A (010) film of Y2Ni2Sn (about 11 Å thick, with Pd for the outermost Ni) was studied in AM05, where its density of states within about 0.2 eV of the Fermi level equals 0.703 states/eV per atom.
Within r2SCAN, Ga substituting for Pb in PbZrO3 (Imma) (1 in 8) is found to have a substitution energy of 1.8 eV.
A Va_Hf× center (site 3 of 5) in Hf5ZrN4O6 (Cm, No. 8) (supercell size: 32 atoms) was studied in AM05, where its net spin moment of the cell equals 4 μB and its largest spin moment on one atom equals 1.014 μB.
Ba4Te2PS7 (P1, No. 1) (distant dopant pair) was studied in PBEsol (remark: doubtful: the reference from which the result counts may be unsound), where its interaction energy of the pair (negative for attraction) equals -2.457 eV.
Nb2Pd (Fmmm) was studied in MACE-MPA-0 (machine-learned potential), where its volume equals 17 Å³ per atom.
Cu2CrS4 (I-42m, No. 121) was studied in PBEsol+DMFT, where its largest lasting moment of a d shell in the paramagnet equals 0.003 μB and its largest instantaneous moment of a d shell equals 1.848 μB.
A Va_Fe× center in Fe4CoPd2Ni (P4/mmm, No. 123) (supercell size: 32 atoms) was studied in r2SCAN, where its mean outward shift of the defect site's first shell of neighbours equals -0.052 Å and its largest shift of a host atom equals 0.170 Å.
Within r2SCAN+rVV10, the (11-20) surface of NiAgCu2Al6 (P3m1) (8.3 Å film) is found to have a work function of 4.7 eV.
The (11-20) surface plane of RhSn (P6_3/mmc, No. 194) (7.8 Å thick film) was studied in r2SCAN+SOC (remark: doubtful: it includes the strain energy of another functional's geometry), where its surface energy equals 1.4 J/m².
Ti4IrCu (P4/mmm, No. 123) was studied in r2SCAN+SOC, where its formation energy equals -0.4 eV per atom.
RhZn8 (I4/mmm, No. 139) was studied in PET-MAD-S 1.6 (machine-learned potential) (remark: doubtful: it relaxed to a cell whose proportions differ from the given one's by over 8%), where its formation energy equals -0.2 eV per atom.
The (110) surface plane of SrNiAl2 (Cmcm, No. 63) (7.7 Å thick film) was studied in r2SCAN, where its surface energy equals 1.1 J/m².
Within PBEsol, MgCdSe2 (I-42d, No. 122) is found to have an electron effective mass of 0.14 electron masses.
A Pb_Ga center in MgLaPd2Ga (I-4m2, No. 119) (substituted fraction x = 1/5) was studied in PBEsol, where its substitution energy equals 0.6 eV.
A Cd_Tl center (6-fold site) in Nb2Tl5S4Cl9 (Immm, No. 71) (substituted fraction x = 1/10) was studied in DD-r2SCANH, where its theoretical widest gap near the Fermi level equals 2.114 eV and its largest spin moment on one atom equals 0.057 μB.
The (110) surface plane of Au2AgZn (P4/mmm, No. 123) (8.3 Å thick film) was studied in r2SCAN+SOC, where its work function equals 4.6 eV.